Crystal; Symmetry; Case; Functional; Result
Cd2SeTe; R-3m; -; PW91; "density of electronic states g(E) within roughly 0.2 eV on either side of the Fermi level 0.304 states/eV per atom; mean Fermi velocity ⟨v_F⟩ 4.308 10⁵ m/s"
CoCu; No. 12; -; DFT-PBE; "density of electronic states g(E) within roughly 0.2 eV on either side of the Fermi level 0.981 states/eV per atom; mean Fermi velocity ⟨v_F⟩ 2.615 10⁵ m/s; electron spin polarization in an energy window around E_F -65.40 %; maximum site-projected spin moment 1.596 μB"
Ca2CuO2Cl2; I4/mmm; +1.2% biaxial strain in the (001) plane; DFT-PBEsol; "density of electronic states g(E) within roughly 0.2 eV on either side of the Fermi level 0.134 states/eV per atom; elastic strain energy 2.716 meV per atom; average in-plane normal stress (+ tensile, − compressive) 2.377 GPa"
MoB; I41/amd; -; DFT-PBEsol; density of electronic states g(E) within roughly 0.2 eV on either side of the Fermi level 0.329 states/eV per atom